DFT-r2SCAN run on TiPt2Zn2 in C2/m, (001) surface, 4.4 Å film finished: workfunction = 4.50 eV
r2SCAN+rVV10 run on NbCoB2 in Pnma, (010) surface, 7.9 Å film finished: workfunction = 4.56 eV
DFT (LDA) run on KTl, (11-20)-oriented film, ca. 11 Å thick finished: workfunction = 2.05 eV
DFT-r2SCAN run on Zr4AuAs in P4/mcc, (101) surface, 6.3 Å film finished: workfunction = 3.58 eV
DFT-PBEsol run on LaScNi2Si2 in P-3m1, (11-20) surface, 8.2 Å film finished: workfunction = 3.84 eV
SCAN+rVV10 run on orthorhombic AsNiSb in Pmn2_1, (110) surface, 8.9 Å thick film finished: workfunction = 4.77 eV
DFT-PBEsol run on orthorhombic CoFe2Mn3 in Cmm2, (010) surface, 5.9 Å thick film (remark: doubtful) finished: workfunction = 4.96 eV
DFT (LDA) run on cubic AlNiRh2 in Fm-3m, (110) surface, 8.3 Å thick film finished: workfunction = 5.04 eV
HSE12s run on monoclinic Al5Ni4Ru in C2/m, (110) surface, 7.7 Å thick film finished: workfunction = 4.59 eV
r2SCAN+D3(BJ) run on monoclinic S8Sn2TaTi in P2/m, free-standing 2D crystal, 3L (remark: doubtful) finished: workfunction = 5.81 eV
DFT-PBEsol run on monoclinic IrPdSi2 in P2_1/m, (010) surface, 5.3 Å thick film finished: workfunction = 4.92 eV
DFT-r2SCAN run on monoclinic IrPdSr4 in C2/c, (001) surface, 12.8 Å thick film finished: workfunction = 2.50 eV
DFT-HSE06 run on orthorhombic Ag4CuIn in Amm2, (010) surface, 4.4 Å thick film finished: workfunction = 4.19 eV
WC run on monoclinic Ag2Al6Ga in C2/m, (100) surface, 8.5 Å thick film finished: workfunction = 4.08 eV
DFT-HSE06 run on tetragonal C4NbZr4 in I4/m, (001) surface, 7.0 Å thick film finished: workfunction = 3.61 eV
DFT-HSE06 run on Ta2NbAl2, (100) film, about 14 Å thick (on the ordered crystal's own axes), with Ga for the outermost Al finished: workfunction = 4.38 eV